DFT results

r2SCAN predicts that NiPW [P-62m] has a bulk modulus K of 272 GPa.
r2SCAN predicts that YHf8Ga3 [P4/mmm] has a bulk modulus K of 102 GPa.
r2SCAN predicts that L12 zirconium trialuminide has a bulk modulus K of 111 GPa.
r2SCAN predicts that AlCLuTc2 [Cmcm] has a bulk modulus K of 164 GPa.
r2SCAN gives MgZnBe6O8 [I-4m2] a bulk modulus K of 197 GPa.
r²SCAN+rVV10 gives CuHf5Sn3 [P6_3/mcm] a bulk modulus K of 131 GPa.
PBEsol predicts that Ba11O12Sn [Cm] has a bulk modulus K of 68 GPa.
r2SCAN predicts that calcium tetrafluoroborate (Ca(BF4)2) [P4/nnc] has a bulk modulus K of 25 GPa.
r2SCAN predicts that CoFeSb2Ta2 [P-4m2] has a bulk modulus K of 180 GPa.
r2SCAN predicts that BiGaGe6O16 [Pmmn] has a bulk modulus K of 226 GPa.
r2SCAN predicts that MgO4SiV [Imma] has a bulk modulus K of 198 GPa.
PBEsol predicts that LaRuSiO [P4/nmm] has a bulk modulus K of 101 GPa.
r2SCAN predicts that BBa2FN2 [Pnma] has a bulk modulus K of 62 GPa.
r2SCAN predicts that Cu2Mg3S4 [R-3m] has a bulk modulus K of 86 GPa.
r2SCAN predicts that C2HfTi [R-3m] has a bulk modulus K of 250 GPa.
r²SCAN+rVV10 predicts that Te2YZr [P-3m1] has a bulk modulus K of 81 GPa.
r2SCAN predicts that OZn2Zr4 [C2/m] has a bulk modulus K of 131 GPa.
PBEsol predicts that Al6MoZr [P4/mmm] has a bulk modulus K of 126 GPa.
PBEsol predicts that NiSb2Y3Zr3 [P-62m] has a bulk modulus K of 84 GPa.
r2SCAN predicts that Ti2Ta5V2Ge3C6 [P63/mmc] has a bulk modulus K of 221 GPa.
r2SCAN predicts that AlBeCuS7Si2 [P3_1] has a bulk modulus K of 45 GPa.
PBEsol predicts that ErOs [Pm-3m] has a bulk modulus K of 154 GPa.
r2SCAN predicts that C4Hf3Ta2 [P-3m1] has a bulk modulus K of 254 GPa.
r2SCAN gives Co3FeSi8 [Pm-3m] a bulk modulus K of 196 GPa.
r2SCAN predicts that AlHf [R-3m] has a bulk modulus K of 124 GPa.
PBEsol predicts that ZrWSi [P-62m] has a bulk modulus K of 201 GPa.
r2SCAN gives C7RuW6 [P-6m2] a bulk modulus K of 397 GPa.
r2SCAN gives Hf4In3O12 [R3] a bulk modulus K of 194 GPa.
r2SCAN gives K2La2ZrO6 [Cmcm] a bulk modulus K of 62 GPa.
r2SCAN gives InTi2W [Fm-3m] a bulk modulus K of 159 GPa.
PBEsol predicts that Co2O4Sr [Pnma] has a bulk modulus K of 195 GPa.
r2SCAN predicts that Hf3SiC2 [P63/mmc] has a bulk modulus K of 190 GPa.